Computed values

Q: What does PET-OMat-S (machine-learned potential) give for a neutral Ga vacancy (next to 2 As and 2 P) in Ga2PAs [C2] (36-atom cell, from the pure elements)?
A: The ΔE_f is 3.37 eV.

Q: What does GGA-PBE give for the (11-20) face of CsK3Cl4 [R-3m] (4.6 Å thick film)?
A: The electron affinity is 1.42 eV.

Q: What does GGA-PBE give for the (100) face of Hg4ZnTe5 [I-4m2] (9.3 Å thick film)?
A: The ionization potential is 4.99 eV.

Q: What does r²SCAN give for the (10-10) face of HfC (hafnium carbide) [P6_3mc] (9.8 Å thick film)?
A: The electron affinity is 3.29 eV.

Q: What does GGA-PBEsol give for a neutral Mg vacancy in chalcopyrite MgSiN2 [I-42d] (32-atom cell, from the pure elements)?
A: The ΔE_f is 5.95 eV.

Q: What does GGA-PBE give for a niobium dopant on a zirconium site (site 1 of 2) in Zr2TiSiO8 [I-4m2] (site fraction 1/6)?
A: The lattice parameter a is 6.752 Å, the c lattice constant is 6.212 Å, the average nearest-neighbor distance at the 8-coordinate dopant site is 2.187 Å and the lattice volume change on a per-atom basis is -0.707 %.

Q: What does GGA-PBEsol give for Ti2Zn3Rh3 [Fmmm] (remark: doubtful: the cell and its end members may not have kept one structure)?
A: The mixing enthalpy with respect to Pm-3m TiRh3 and Pm-3m TiZn3 is -94.17 meV per atom.

Task: estimate the PBE+D3(BJ) result for the neutral nitrogen vacancy (next to 1 Al and 3 Ga) in GaAl3N3P [P3m1] (32-atom supercell).
Answer: density of states within about 0.4 eV of the Fermi energy 0.116 states/eV per atom